ordered MoTaS₂.₅Se₁.₅ (#156), at 3 GPa by rev-vdW-DF2 → near-Fermi-level density of states (DOS, window half-width ≈ 0.4 eV) 0.454 states/eV per atom
TaMn2AlB4 (Pmmm) by DFT-r2SCAN → mass per unit volume 7.808 g cm⁻³, average distance from each atom to its closest neighbor 1.998 Å, unit-cell edge length a 3.009 Å, cell parameter along the b axis 3.159 Å, lattice parameter c 8.080 Å, mean bond length between the Ta site and its 12 nearest neighbours 2.390 Å
MnFePtPd (Imm2) by DFT-PBEsol → near-Fermi-level density of states (DOS, window half-width ≈ 0.4 eV) 1.173 states/eV per atom, isotropic shear modulus μ (Hill approximation) 70.87 GPa, Young's modulus (Voigt–Reuss–Hill average) 187.5 GPa, maximum zone-centre phonon frequency ω_max of the modelled cell 232.7 cm⁻¹, largest single-site spin moment (m_max) 3.402 Bohr magnetons, VRH Poisson's ratio 0.323
Zn2SSe (Cm), +0.5% uniaxial strain along [100] by DFT-r2SCAN → me* 0.16 m_0